First-principles data

Crystal; Space group; Case; Functional; Result
chalcopyrite ZnGeP2; -; Li replacing Zn; the study of a defect (r2SCAN, against HSE06's band edges); dopant's formation energy in mid-gap 0.33 eV
Hg2Zn2TeSe3; C2; -; r2SCAN+rVV10; "density 6.94 g/cm³; energy above competing phases 47 meV/atom; cohesive energy 2.40 eV/atom"
KYZrO4; Pmmn; -; DFT (r2SCAN); formation energy -3.29 eV per atom
(211)-oriented La3SnN surface; Pm-3m; -; DFT (r2SCAN); work function 2.40 eV
K3BiS3; P213; -; DFT (r2SCAN); magnetic moment 0.00 μB per atom
Pb2GeO4; P42/mbc; -; DFT (r2SCAN); volume 15.6 Å³ per atom
CsIr2Al9; I41/amd; -; DFT (r2SCAN); "shear modulus 61 GPa; Young's modulus 149 GPa"
ScTi5N4; C2/m; -; DFT (r2SCAN); "density 4.78 g/cm³; energy above competing phases 31 meV/atom; cohesive energy 6.34 eV/atom; states at Fermi level 0.42 per eV per atom"